Calculated properties

thermal ALD of Pt on Pt(111) from Pt(CH3)2(cod), then HI, then H2 (doses: 10 Pa for 2 s then 100 Pa for 10 s then 100 Pa for 10 s, with 5 s purges, cod: 1,5-cyclooctadiene) was studied in a mean-field microkinetic model on r2SCAN+rVV10//rev-vdW-DF2 (worse than guessing on published processes) (remark: this model missed its lab check; the precursor already loosens a ligand as it lands; the model has no sink for the precursor's carbon, so any that stays limits growth; self-limited growth), where its net Pt growth per cycle (300 °C) equals 0.84 atoms/nm² and its net Pt growth per cycle (400 °C) equals 2.8 atoms/nm².